DFT results

formula	space group	functional	heat of formation [eV atom⁻¹]
Ba2CaMg6Sb6	P-31m	r²SCAN	-0.9